With optB88-vdW, we obtain for a 2D sheet of Hf₂SSe₅Ta a vacuum work function of 5.07 eV. Calculations on a (001) film of Co2Ag2Cu (about 11 Å thick (on the ordered crystal's own axes)) with HSE06 yield a vacuum work function of 4.09 eV. Calculations on the CoCu₈ (1 0 0) surface [I4/mmm, No. 139] (11.3 Å film) with HSE06 yield a vacuum work function of 4.27 eV. Calculations on the (100) surface of Sc3AsTe [P21/m] (12.8 Å film) with HSE06 yield a vacuum work function of 2.75 eV.